Calculated properties

HSE06+D3 run on Al4(P2S6)3 (C2) finished: formation energy = -0.63 eV per atom
PBEsol run on Na2Au2Zn (#139) finished: formation energy = -0.02 eV per atom
HSE06 run on ZnSi2C2 (#166) finished: formation energy = 0.12 eV per atom
rev-vdW-DF2 run on niobium disulfide (NbS2) (#186) finished: formation energy = -1.10 eV per atom; vs experiment: NbS2 (phase not stated): formation enthalpy = -356 kJ/mol (298.15 K)
r2SCAN run on Cu4CdSn (P63mc) finished: formation energy = 0.04 eV per atom
HSE06+D3 run on BeCdSn2As4 (I-42m) finished: formation energy = -0.17 eV per atom
r2SCAN run on LiPd3H4 (#139) finished: formation energy = -0.22 eV per atom
r2SCAN run on Sc2Zr3Sn3B (#193) finished: formation energy = -0.77 eV per atom
r²SCAN+rVV10 run on Ga3AlSb2As2 (P-4m2) finished: formation energy = -0.34 eV per atom
r2SCAN run on RaNd2BeO5 (#140) finished: formation energy = -3.24 eV per atom
r2SCAN run on ReFe3Si4 (#229) finished: formation energy = -0.15 eV per atom
optB86b-vdW run on KAuBiBr (P4/nmm) finished: formation energy = -0.65 eV per atom
r²SCAN+rVV10 run on silver metavanadate (AgVO3) (#161) finished: formation energy = -1.81 eV per atom
r2SCAN run on gold monosulfide (AuS) (#66) finished: formation energy = -0.08 eV per atom
HSE06 run on Be2GeS4 (#82) finished: formation energy = -0.80 eV per atom
r2SCAN run on ZnBe2V2O8 (#147) finished: formation energy = -2.52 eV per atom
r2SCAN run on HfTa8Pt8AuGa9 (#157) finished: formation energy = -0.67 eV per atom
r2SCAN run on LiDy2VO6 (#6) finished: formation energy = -3.16 eV per atom
vdW-DF3-opt2 run on Sn2GeAs2 (#166) finished: formation energy = -0.01 eV per atom
r²SCAN+U run on Mn2TiO6 (#1) finished: formation energy = -2.30 eV per atom
r2SCAN run on Sn3Ta4O13 (#146) finished: formation energy = -2.61 eV per atom
r2SCAN run on Ta5NbRe4 (#123) finished: formation energy = -0.43 eV per atom
r2SCAN run on Cs6PtBi2 (#166) finished: formation energy = -0.38 eV per atom
r2SCAN run on Sc2O2Te (#11) finished: formation energy = -3.06 eV per atom